Calculated properties

formula, space group, system, method, result
Y3Rh4Hg, R-3m, (10-10) surface, DFT (r2SCAN), work function 3.43 eV
Mn₂FeGe₃, Cmmm, (010) surface plane, DFT (r2SCAN), work function 4.56 eV
HfZr₁₂Al₃, P4/mmm, -, DFT (r2SCAN), volume 21.6 Å³ per atom
BaZnBe2O4, P-62c, -, G₀W₀@r²SCAN (with r²SCAN's spin-orbit coupling added), calculated least direct gap by G0W0 with spin-orbit coupling 5.17 eV; calculated excess of the least direct gap over the band gap by G0W0 with spin-orbit coupling 0.00 eV
nickel tellurite, R-3, -, r²SCAN+U, net moment 0.00 μB per atom
orthorhombic ZnSnN2, Pna21, -, DFT (r2SCAN), shear modulus 70 GPa; Young's modulus 183 GPa
Sr₄LaTi₅O₁₅, C2/m, -, r²SCAN+rVV10, plasma frequency along a 2.25 eV; plasma frequency along b 2.25 eV; plasma frequency along c 2.25 eV; highest plasma frequency of any direction 2.26 eV
Ag3Al5, Cm, -, DFT (r2SCAN), resistivity at 300 K 7.1 μΩ cm